Calculated properties

clean TiN(100) slab, surface Ti atom (bonded to 5 N, and to C of the adsorbate; level with the adsorbate-free surface's top heavy atom) beside intact adsorbed hexafluoroacetylacetone (enol), θ = 0.86 nm⁻² / r²SCAN on r²SCAN+rVV10 geometries (remark: at best metastable, as a reacted form is lower) / Bader charge of Ti (ground state): 1.87 e / Bader charge of Ti (with the core hole, counting its charge): 1.50 e
bare C54-TiSi2(001), surface Ti atom (bonded to 7 Si, and to C of the adsorbate; level with the adsorbate-free surface's top heavy atom) beside intact adsorbed SiMe3(NHSiMe3), coverage 0.64 per nm² / r²SCAN on r²SCAN+rVV10 geometries (remark: the thin slab distorts; the surface is metastable, as it has a lower form; a bond of the surface opens) / Bader charge of Ti (ground state): 1.27 e / Bader charge of Ti (with the core hole, counting its charge): 0.88 e